Ga substituting for Al in ZnAl2O4 spinel in Fd-3m (1 in 16) was studied in r²SCAN, where its cell parameter a equals 8.095 angstrom, its average distance from the dopant site to its 6 nearest neighbors equals 1.978 angstrom and its ΔV_atom/V_atom equals 0.589 %.